Computed values

trigonal HfN$_{3}$TiV (#156) was studied in PBE (remark: doubtful), where its lowest Γ-point phonon frequency excluding acoustic modes (imaginary reported as negative) equals 132.4 cm^-1.